{"compound": "ordered CdS0.25Se0.5Te0.25", "space_group": "P4/mmm", "method": "DFT (r2SCAN)", "atomic volume [Å³ per atom]": 24}
{"compound": "CsHTe", "space_group": "P2_1/m", "system": "at a pressure of 1 GPa", "method": "DFT (PBEsol)", "atomic volume [Å³ per atom]": 31}
{"compound": "Ca2La2Pd2CuAg", "space_group": "Cm", "system": "at a pressure of 0.5 GPa", "method": "MACE-MPA-0 (machine-learned potential)", "atomic volume [Å³ per atom]": 25}
{"compound": "ordered Mg0.75Hg0.25TiN2", "space_group": "P1", "method": "DFT (r2SCAN)", "atomic volume [Å³ per atom]": 13}